With LAK + Landauer transport, we obtain for the (21-31) twin boundary in hcp Os (remark: the same calculation in r2SCAN missed its lab check) an area-normalized resistance of 1.40 fΩ m², an average probability of electron reflection of 62.2 % and a G/A (Landauer) of 0.4431 ×10¹⁵ S/m².
With B3LYP-D4/C-PCM, we obtain for the second intermediate in the aqueous cleavage of the Ge-Ge bond of Ge(GeH3)(OH)2-GeH3 (a cluster model of germanium) by OH⁻ with N(CH3)4⁺ (3 further explicit waters, etchant at 1 mol/L, its parts already together, associative path; at this point: with the bond broken and a new group on the center) a Ge–Ge distance to the leaving group of 4.365 Å.
With r²SCAN, we obtain for Pb replacing Sn in ordered inverse spinel Zn2SnO4 (P4122, No. 91) a QTAIM charge of the Pb atom with the defect in the 0 charge state of 2.12 e.
Calculations on gaseous CF3NF2 (name: pentafluoromethylamine) with ωB97M-V without VV10//ωB97X-D3(BJ) yield a permanent dipole moment of 0.52 D and a rotationally averaged electronic polarisability in the static limit of 4.56 Å³.
With transition-state theory on HSE06-D3(BJ)//r2SCAN+rVV10, we obtain for the reaction Si-H* + MoCl5 → Si-Cl* + MoHCl4 at a full inhibitor layer of butylphosphonic acid (bound by BuPO3H2 + H* → PC4H10O3* + H2; 5.1 per nm²) on 2×1-reconstructed Si(100) with both atoms of each dimer terminated by one H apiece (1.18 nm² slab cell, gas phase at 10 Pa) (remark: not checked against measurements; a surface atom is drawn up, over an unknown barrier; from a constrained structure, not a true saddle; its electronic state is in doubt; other bonds change too; with estimated vibrations) a lg(k/s⁻¹) for the reaction starting from the adsorbed state, 400 °C of -8.5.
Calculations on the reaction Al-O + H2O → Al-OH + H-O of one molecule with one Al-O bond in glassy Al2SiO5 (at one Al–O–Al bridge of 126° chosen for a low-energy transition state and product, scissile bond 1.7 Å, 4 O around the attacked Al, 2 Al around the leaving O) with rev-vdW-DF2 on r2SCAN+rVV10 geometries (remark: the same calculation in r2SCAN+rVV10 missed its lab check on reaction energies; a learned potential made the glass; other bonds change too; the search is unsure in glasses with a metal; the attacked bond doesn't fully break) yield an E(product) − E(empty glass) − E(free molecule) of -1.64 eV.
With rev-vdW-DF2//r2SCAN+rVV10, we obtain for the reaction Ge (second layer) + Si (top layer) → Ge (top layer) + Si (second layer) (direct exchange between the top two layers; the two bonded atoms swap places directly, with no adatom or vacancy to help) on hydrogen-passivated silicon (001) 2×1 surface at +3.0% strain parallel to the surface (in-plane supercell area 2.51 nm²) (remark: not checked against measurements) a barrier height of 3.24 eV and a reverse activation energy of 3.12 eV.
With r²SCAN, we obtain for an H atom (neighbours Zn at 1.63 Å (which has 3 O), Zn at 1.67 Å (3 O); nearest O at 2.41 and 2.85 Å) at an O vacancy holding one H (charge -1; as H on metal; the missing O was bonded to 1 Ga and 2 Zn; nearest metals Zn at 1.6 Å, Zn at 1.7 Å, Zn at 2.1 Å, Zn at 2.2 Å and Zn at 3.3 Å) in amorphous InGaZnO_x (In/Ga/Zn molar ratio 1/1/4) (remark: such values missed their lab check, which had only other elements; a learned potential made the glass; it may ionize in a larger cell; metals trap two of the electrons, and in HSE06 such forms are almost never as stable as charge +1; includes a lasting rearrangement of the glass) a ²H QCC (C_Q) of 0.079 MHz and an EFG asymmetry parameter η of 0.20.